{"compound": "delafossite CrO2Pd", "method": "HSEsol", "bulk modulus B_0 [GPa]": 209}
{"compound": "F3MnNa", "space_group": "Pnma, #62", "method": "PBE0", "bulk modulus B_0 [GPa]": 64}